DFT results

amorphous SiO2 film surface with an areal OH density of 4.1/nm², reaction O-H* + MoOCl4 → O-MoOCl3* + HCl at a full inhibitor layer of butylphosphonic acid (bound by BuPO3H2 + OH* → PC4H10O3* + H2O; 3.4 per nm²), slab cell with a surface area of 1.45 nm² by HSE06-D3(BJ)//r2SCAN+rVV10 (remark: not checked against measurements; one patch of a glass that a learned potential made; the slab has a lower form) -> reaction energy from the separated reactants to the separated products 0.92 eV
amorphous HfO2 film surface with an areal OH density of 6.7/nm², reaction O-H* + Ru(cymene)(chd) → O-Ru(cymene)(chd·H)* (Ru(cymene)(chd) = (1,3-cyclohexadiene)(p-cymene)ruthenium), in-plane cell area 1.19 nm², pressure of the gas 10 Pa by transition-state theory on rev-vdW-DF2//r2SCAN+rVV10 (remark: this method missed its lab check on sticking probabilities; a lower path may exist; one patch of a glass that a learned potential made; the product can fall back, so it assumes a further step that takes 1 s) -> log10 of the net rate per site in s⁻¹ at 150 °C, for this reaction in the absence of competing ones -8.6, log10 of the net rate per site in s⁻¹ at 250 °C, for this reaction in the absence of competing ones -10.0, log10 of the net rate per site in s⁻¹ at 350 °C, for this reaction in the absence of competing ones -11.0, log10 of the net rate per site in s⁻¹ at 450 °C, for this reaction in the absence of competing ones -11.7
reaction RuF5(g) + 5/2 H2(g) → Ru(s) + 5 HF(g) by ωB97M-V with measured sublimation enthalpies (remark: this method missed its lab check) -> change in enthalpy on reaction, ΔH, at 298 K -5.84 eV
twofold-coordinated O with a dangling bond (bonded to two Al) near the a-Al2O3/monolayer-MoS2 interface, distance from interface 2 into the amorphous Al2O3: 2.1 Å by HISS (remark: one site in one model; shallow levels aren't counted) -> stable charge state with the Fermi level at the VBM of monolayer MoS2 0.00 e, lowest-energy charge state when the Fermi level is at the conduction band edge of the MoS2 monolayer -1 e
SiH3(NMe2) adsorbed on fluorinated β-Ga2O3(010), with 2.9 terminal F and 8.7 bridging F per nm², molecular adsorption, coverage 0.73 nm⁻² by r2SCAN+rVV10 (remark: not checked against measurements; the surface is metastable, as it has a lower form) -> E_slab+ads − E_slab − E_ads,free -1.80 eV
Ir(MeCp)(cod) adsorbed on Ir(211), cod: 1,5-cyclooctadiene by rev-vdW-DF2 -> shortest Ir(adsorbate)–Ir(surface) bond length 2.66 Å, d(C_ads–Ir_surf), shortest 2.11 Å, largest C-C bond length inside the adsorbate 1.55 Å, longest iridium-carbon bond length in the adsorbate 2.24 Å
Hf0.5Zr0.5O2 in the orthorhombic Pbcn structure with 3.12% Lu and 3.12% Ta substitution on the cation sublattice, relaxed lattice parameters and positions (zero stress), one Hf15Zr15LuTaO64 SQS, no configurational averaging by HSE06 on r2SCAN+rVV10 geometries (remark: not checked against measurements) -> theoretical E_g (counting any defect levels) 5.89 eV
Nb, V_Nb-mediated Ge_Nb diffusion, path: the lowest for long-range travel by RPBE (remark: an unconfirmed saddle) -> diffusion barrier 0.56 eV
InGaZnO4 [P2/m, #10], Hf incorporated on the In sublattice complexed with the In vacancy, Ga and Zn ordered in rows, charge -1, spin 1/2, on the In site with 6 O at a mean 2.19 Å and the In site with 6 O at a mean 2.19 Å, about C1 symmetry, nucleus: In with 6 O at 2.09 to 2.27 Å, 2.23 Å from the atom with the most spin by hybrid DFT (HSE06) -> e²Qq/h of ¹¹⁵In 159 MHz, quadrupolar asymmetry parameter η_Q 0.57, net spin within the atom's Voronoi cell -0.005 electrons, l = 0 projected spin population in the atom's PAW sphere -0.003 electrons, p-projected spin magnetization within the atom's PAW sphere -0.005 electrons
reaction AlH(Cp)* → AlH* + (Cp)* on Al-terminated RuAl(100) by harmonic transition-state theory on optB88-vdW//rev-vdW-DF2 (remark: the same calculation in rev-vdW-DF2 missed its lab check on barriers; DFT didn't follow the whole path) -> log10 k_fwd (s⁻¹) at 200 °C 9.2, log10 k_fwd (s⁻¹) at 300 °C 9.8, log10 k_fwd (s⁻¹) at 400 °C 10.2, log10 of the backward rate constant in site⁻¹ s⁻¹ at 300 °C and unit coverages 7.9
β-Si3N4, Rh incorporated on the Si sublattice, net magnetization 1 μB (q = -4), 0 μB (q = -5) by hybrid DFT (HSE06) (remark: an unsure charge correction; such barriers missed their lab check, and real ones can be far lower) -> classical barrier for electron capture at charge state -4 (configuration-coordinate diagram) 0.16 eV, Marcus activation energy for electron capture by the defect in charge state -4 0.15 eV
amorphous Al2O3 between Mo(110) electrodes with 6.2 more O per nm², Mo atom (bonded to 1 O at 2.01 Å and 10 Mo at 2.62 to 3.25 Å; in the electrode's outer plane) in a stack by DFT (r2SCAN) (remark: one small model of the interface; the stack has a lower, rebuilt form) -> Bader partial charge q of molybdenum (ground state) 0.33 e
Pca2₁ HfO2 with La on 6.25% and Ta on 6.25% of the cation sites, (001) epitaxial film, -2% biaxial strain, alloy modeled by one Hf28La2Ta2O64 SQS by DFT (LDA) (remark: not checked against measurements) -> lattice parameter a 5.099 Å, lattice parameter b 4.917 Å, lattice constant c 5.111 Å
amorphous TiO2 film surface with an areal OH density of 4.1/nm², reaction O-[C3H9Si]* + HfCl4 → O-HfCl3* + [C3H9Si]Cl at a full inhibitor layer of (dimethylamino)trimethylsilane (bound by SiMe3(NMe2) + H* → SiC3H9* + C2H7N; 3.4 per nm²), less one molecule per cell,, in-plane cell area 1.46 nm², pressure of the gas 10 Pa by transition-state theory on rev-vdW-DF2//r2SCAN+rVV10 (remark: not checked against measurements; one patch of a glass that a learned potential made; with estimated vibrations) -> log10 of the net rate per site in s⁻¹ at 150 °C, for this reaction in the absence of competing ones -5.7, log10 of the net rate per site in s⁻¹ at 250 °C, for this reaction in the absence of competing ones -3.6, log10 of the net rate per site in s⁻¹ at 350 °C, for this reaction in the absence of competing ones -3.3
H interstitial in 10:1:1 (In:Ga:Zn) amorphous In-Ga-Zn oxide, mean over sites, Fermi level at the conduction band minimum, against ½H2 by hybrid DFT (HSE06) (remark: a learned potential made the glass; not checked against measurements) -> energy required to form the defect in charge state +1 -1.26 eV, energy of formation at charge -1, taking only the hydride form for charge -1 1.39 eV
gas-phase reaction Sc(OiPr)3 → ScH(OiPr)2 + Me2CO by r2SCAN-D4//PBE0-D3(BJ) (remark: not checked against measurements) -> ΔH(298 K) of reaction 232.5 kJ mol⁻¹
Ga-substituted anatase TiO2 with 2 Ga on the Ti sublattice and 1 vacancy on the O sublattice per 12 f.u., minimum-energy configuration among those examined, no residual stress, sp. gr. C2/m, anatase parent-cell axes (a ≤ b) by r2SCAN+rVV10 (remark: this method missed its lab check) -> frequency of the a-polarised soft phonon 273 cm^-1, wavenumber of the soft transverse optical phonon polarised along b 122 cm^-1, polar soft-mode frequency ω_SM along c 311 cm^-1, Δε_soft/ε_ion along a 0.50, Δε_soft/ε_ion along b 0.15, relative weight of the soft mode in the phonon part of the permittivity (E ∥ c) 0.21
hydrolytic cleavage of the silicon–oxygen bond of the SiO2 model compound Si(OH)2F-OSiH3 facilitated by aqueous HF, plus 3 explicit H2O, etchant conc. 1 M, proceeding associatively by PBE0-D3(BJ)/SMD//B3LYP-D4 (remark: this method missed its lab check; in ωB97M-V/SMD it lies below a neighboring minimum, so is no barrier from that side) -> Gibbs free energy change from the isolated reactants to the second transition state (hydrogen transfer) at 25 °C 55.2 kJ mol⁻¹
free-standing (111) slab of polar orthorhombic (Pca21) Hf0.5Zr0.5O2 with 5 cation layers, spontaneous polarization along c, Hf and Zr on alternating atomic planes, 2:1 F-for-O exchange, 2 O replaced per 45 Å² of each surface by one-shot HSE06 on r2SCAN+rVV10 orbitals and geometries (remark: not checked against measurements; includes the effect of the field from its faces' net charge) -> area-normalized excess energy ΔE/2A (average of both faces, relative to the crystal and free HF and H2O at 0 K) -0.062 J/m², formation energy relative to bulk monoclinic P21/c and gas-phase HF and H2O at 0 K 48.5 meV per cation, substitution energy per O replaced with 2 F, relative to the clean slab, with HF as reactant and H2O as by-product (negative if exothermic) -1.923 eV
bare W(110), ZrCl4 adsorbed on a full inhibitor layer of aniline (bound by aniline → C6H6N* + ½ H2; 2.0 per nm²), less one molecule per cell,, 1.48 nm² cell, gas at 10 Pa by transition-state theory on rev-vdW-DF2//r2SCAN+rVV10 (remark: not checked against measurements; with estimated vibrations) -> log10 of the equilibrium site occupancy (fraction of sites) by the intact molecule at 250 °C, neglecting reactions 0.0
isolated slab with 5 metal-atom layers built from bulk P42/nmc ZrO2 in the (101) orientation, indexed with a = 3.6 Å, b = 3.6 Å, c = 5.2 Å, coverage of 3 H2O per 45 Å² on each surface by one-shot HSE06 on r2SCAN+rVV10 orbitals and geometries (remark: not checked against measurements; sensitive to the arrangement of H; the k-mesh can miss a band edge) -> mean electron affinity χ of the two faces, referenced to the bulk conduction band minimum 1.42 eV
gas-phase ligand exchange Ru(C2H5)Cp(CO)2 + SiH2Cl2 → RuHCp(CO)2 + SiHCl2CH2CH3 by PW6B95-D3(BJ)//ωB97X-D3(BJ) (remark: not checked against measurements) -> molar reaction enthalpy Δ_rH at T = 298 K -80.7 kJ mol⁻¹
the reaction Ta(CH3)3(NH3)Cl2* → Ta(CH3)3Cl2* + NH3* on N-terminated ε-TaN(10-11) by harmonic transition-state theory on r2SCAN+rVV10//rev-vdW-DF2 (remark: the same calculation in rev-vdW-DF2 missed its lab check on barriers; the barrier may be far too high, as the path may not begin at the reactant's lowest pose) -> log10 k_fwd (s⁻¹) at 200 °C 4.0, log10 k_fwd (s⁻¹) at 300 °C 5.8, log10 k_fwd (s⁻¹) at 400 °C 7.0, log10 of the backward rate constant in site⁻¹ s⁻¹ at 300 °C and unit coverages -5.9
unimolecular decomposition of InH3(NH3)(g) to InH2(NH3)(g) and H(g) by B2GP-PLYP-D3(BJ)//ωB97X-D3(BJ) (remark: not checked against measurements) -> bond dissociation energy at 0 K 3.09 eV
bcc Mo(110) / Zr-terminated CrB-type ZrSi(010) junction, stacking listed from the bottom, 12:6 coincidence supercell, up to 1.7% strain, close-packed rows aligned by r2SCAN + Landauer transport (remark: this method missed its lab check on sharp joins of pure metals; an idealized interface) -> specific resistance 4.11 fΩ m², average reflection probability R for electrons incident from the lower Mo side 86.0 %, average electron reflection probability on incidence from the upper ZrSi 45.2 %, ballistic Landauer conductance per unit area 0.1597 ×10¹⁵ S/m²
a free-standing (001) film of 8 cation layers cut from θ (C2/m) Al2O3, indexed on a 11.8 × 2.9 × 5.6 Å cell, bare by r2SCAN+rVV10 (remark: not checked against measurements; the k-mesh can miss a band edge) -> IP (average of both sides) 8.63 eV, E_ea averaged over the two sides 4.69 eV, theoretical E_g (counting any surface states) 3.94 eV
polar orthorhombic (Pca21) ZrO2 with Al on 6.25% of the cation sites and compensating vacancies on 1.56% of the O sites, (111) epitaxial film, +2% biaxial strain, alloy modeled by one Zr30Al2O63 SQS by r2SCAN+rVV10 (remark: the polar phase is strongly distorted) -> CN_eff(Al) 5.1, average bond length of Al 1.914 Å, CN_eff(Zr) 6.4, average bond length of Zr 2.139 Å, CN_eff(O) 3.2, average bond length of O 2.122 Å
gas-phase oxidative addition Ru(CH3)Cp(CO) + SiH2Cl2 → RuH(SiHCl2)(CH3)Cp(CO) by ωB97X-D3(BJ) (remark: the bond is only partly broken in the product) -> Hirshfeld (stockholder) charge of ruthenium in the product 0.31 e
gas-phase reaction Ga(vinyl)Cl2 → GaHCl2 + C2H2 by ωB97M-V//PBE0-D3(BJ) (remark: not checked against measurements) -> ΔH(298 K) of reaction 176.6 kJ mol⁻¹, Gibbs free energy of reaction at 298 K and 1 bar 136 kJ mol⁻¹, Gibbs free energy of reaction at 500 K and 1 bar 106 kJ mol⁻¹, Gibbs free energy of reaction at 700 K and 1 bar 76 kJ mol⁻¹
AuAl [P21/m], jump of one host Au atom into a neighboring Au vacancy, 2.96 Å jump with fractional vector 0.38, -0.5, 0.04, from the 2e Au site whose nearest neighbor is Al at 2.61 Å to an equivalent one, cell with β = 92° by RPBE (remark: not checked against measurements) -> saddle-point energy relative to the initial state 0.81 eV
Zr4Al3 [P6/mmm, #191], Cl interstitial by RPBE (remark: not checked against measurements; a host atom left its site as it relaxed) -> formation energy above that of the most favorable Cl site, at the Zr-rich extreme where the formation energy of a native defect falls to zero 1.56 eV, formation energy above that of the most favorable Cl site, at the Al-rich extreme where the formation energy of a native defect falls to zero 1.12 eV, ΔE_f relative to the most stable Cl site (midpoint chemical potentials) 0.76 eV
CH3-functionalized silicon (111) with a single Si-CH3 bond at each outermost atom, etch step (*Si)3Si(CH3) + H2O(g) + H2O(g) → (*Si)3Si(OH) + CH4(g) + H2O(g) (H2O replacing CH3, with a second H2O as the proton's relay), 1.15 nm² slab model by r2SCAN+rVV10 -> Si-O distance at the transition state (a bond that the reaction forms) 1.85 Å, O-H distance at the transition state (a bond that the reaction forms) 1.25 Å, C-H distance at the transition state (a bond that the reaction forms) 1.48 Å, O-H distance at the transition state (a bond that the reaction breaks, shorter of two) 1.15 Å, O-H distance at the transition state (a bond that the reaction breaks, longer of two) 1.15 Å, silicon–carbon separation in the transition state for the bond that breaks 2.33 Å